## silver in R-3m, (0001) facet, 4.7 Å film
MEAM (force field) results
surface energy: 0.8 J/m2
lab value: Ag (Fm-3m): mean surface energy 1.13 J/m² (solid-vapor)

## Ba1 O2 S2 Sr1 Zn2 in Amm2, (010) facet, 5.8 Å film
PBEsol results
surface energy: 0.8 J/m2

## Pt1 Se1 Sn1 in P213, (001) facet, 6.4 Å film
PBE results
surface energy: 0.3 J/m2

## Cd2SSe in P4/mmm, (110) surface, 8.3 Å film
PBEsol results
surface energy: 0.3 J/m2

## TiCrSe2 in P-3m1, (10-10) surface, 6.4 Å film
MACE-MPA-0 (machine-learned potential) results
surface energy: 0.4 J/m2

## AlSb in F-43m, (110) surface, 19.8 Å film
LDA results
remark: doubtful: it includes the strain energy of another functional's geometry
surface energy: 0.7 J/m2

## cassiterite (tin dioxide), (001) facet, 4.9 Å film
PET-OMAD-S (machine-learned potential) results
surface energy: 2.1 J/m2

## Ge1 O4 Si1 in Pmn21, (100) facet, 6.9 Å film
PBE+D3(BJ) results
remark: doubtful: it includes the strain energy of another functional's geometry
surface energy: 2.5 J/m2

## Pt1 Si4 in P4/nbm, (101) facet, 3.6 Å film
PET-OMat-S (machine-learned potential) results
surface energy: 0.8 J/m2

## Al1 Mo1 Si1 in P3212, (0001) facet, 4.4 Å film
r2SCAN results
remark: doubtful: it includes the strain energy of another functional's geometry
surface energy: 2.0 J/m2

## Mo1 Si4 W1 in C2/m, (100) facet, 3.9 Å film
PBE results
surface energy: 2.3 J/m2

## O4 Ta1 V1 in Cmmm, (100) facet, 9.8 Å film
vdW-DF results
remark: doubtful: it includes the strain energy of another functional's geometry
surface energy: 1.2 J/m2

## Nb1 O6 Sr2 Ti1 in I4/m, (100) facet, 11.3 Å film
PBE results
surface energy: 1.1 J/m2

## alpha-SnS in Pnma, (010) surface, 10.1 Å film
LDA results
remark: doubtful
surface energy: 0.6 J/m2

## Ca2CuO3 in Immm, (001) surface, 12.0 Å film
LDA+U results
remark: doubtful: it includes the strain energy of another functional's geometry
surface energy: 1.0 J/m2

## indium monotelluride in I4/mcm, (101) facet, 5.4 Å film
PBEsol results
surface energy: 0.2 J/m2

## Ge2 Sb1 Ta1 in R3m, (11-20) facet, 3.7 Å film
PBEsol results
surface energy: 0.9 J/m2

## As1 Nb1 P1 Ta1 in Imm2, (010) facet, 6.9 Å film
vdW-DF-cx results
remark: doubtful: it includes the strain energy of another functional's geometry
surface energy: 2.8 J/m2

## HfTiSi4 in Amm2, (010) surface, 3.6 Å film
PET-MAD-S 1.6 (machine-learned potential) results
surface energy: 1.9 J/m2

## D019 Fe3Ga, (0001) facet, 8.2 Å film
PBEsol results
surface energy: 2.2 J/m2

## orthorhombic perovskite strontium hafnate in Pnma, (100) facet, 8.7 Å film
PBEsol results
surface energy: 1.4 J/m2

## beta-pentalithium aluminate, (010) facet, 12.8 Å film
r2SCAN results
surface energy: 1.1 J/m2

## Ni1 Si1 V1 in F-43m, (110) facet, 7.8 Å film
PBE results
surface energy: 1.9 J/m2

## wurtzite aluminum nitride, (10-10) facet, 16.1 Å film
SevenNet-0 (machine-learned potential) results
surface energy: 2.1 J/m2